Calculated properties

Within PBE, a neutral Fe-on-Ni antisite in Fe2CoNiB4 [Pm] (32-atom cell, from the pure elements) is found to have an E_form of -0.04 eV.
Within PBE, neutral antisite Si on the Ge sublattice in GeSi₂N₄ [Cc] (pure-element reservoirs, 28-atom supercell) (remark: doubtful: it includes the strain energy of another functional's geometry) is found to have an E_form of -2.59 eV.
Within PET-MAD-S 1.6 (machine-learned potential), a neutral Pt monovacancy in Cu3Au-type Pt₃Zn (platinum-rich, 32 atoms/cell) is found to have an E_form of 1.52 eV.
A neutral Ga vacancy in InGaMgO4 [R3m] (28-atom cell, from the pure elements) was studied in SevenNet-l3i5 (machine-learned potential), where its E_form equals 8.23 eV.
A neutral C monovacancy (next to 1 Si and 3 W) in WSiC₂ [P6₃mc] (pure-element reservoirs, 32-atom supercell) was studied in SCAN (remark: doubtful: it includes the strain energy of another functional's geometry), where its E_form equals -0.09 eV.
Within rev-vdW-DF2, a neutral Ti monovacancy in ordered Hf₀.₅Ti₀.₅Se₂ [P3̄m1] (pure-element reservoirs, 24-atom supercell) (remark: doubtful: it includes the strain energy of another functional's geometry) is found to have an E_form of 5.56 eV.
Neutral O at an interstitial site in Bi₃SbSTe₅ [P1] (pure-element reservoirs, 30-atom supercell) was studied in SevenNet-0+D3(BJ) (machine-learned potential), where its E_form equals -0.78 eV.
A neutral Na vacancy in orthorhombic NaO4Cl [Cmcm] (36-atom cell, from the pure elements) was studied in PBEsol, where its E_form equals 5.51 eV.
Within r²SCAN, a neutral Ta monovacancy in AlTaCSi [R3m] (pure-element reservoirs, 28-atom supercell) is found to have an E_form of 3.06 eV.
A neutral N vacancy in Si2N2O [Cmc21] (30-atom cell, from the pure elements) was studied in PBE+D4 (remark: doubtful: it includes the strain energy of another functional's geometry), where its E_form equals 5.59 eV.
A neutral O vacancy (site 3 of 4) in Ga2Al2SnO8 [C2/m] (39-atom cell, from the pure elements) was studied in BLYP+D3(BJ) (remark: doubtful: it includes the strain energy of another functional's geometry), where its E_form equals 6.06 eV.
A neutral Se self-interstitial in ordered BeTe₀.₂₅Se₀.₇₅ [P4̄3m] (pure-element reservoirs, 32-atom supercell) was studied in r²SCAN, where its E_form equals 2.81 eV.
A neutral Nb self-interstitial in NbP [I4₁md] (phosphorus-rich, 36 atoms/cell) was studied in PBE (remark: doubtful: it includes the strain energy of another functional's geometry), where its E_form equals 7.62 eV.
Within PBE, neutral antisite Al on the In sublattice in InAlO₃ [R3c] (pure-element reservoirs, 40-atom supercell) is found to have an E_form of -3.11 eV.
A neutral In monovacancy in YSc₂InN₄ [P2/m] (pure-element reservoirs, 32-atom supercell) was studied in SevenNet-0 (machine-learned potential), where its E_form equals 2.38 eV.
Neutral Cu at an interstitial site in SiO₂ [Pna2₁] (silicon-rich, 24 atoms/cell) was studied in SevenNet-0 (machine-learned potential), where its E_form equals 3.28 eV.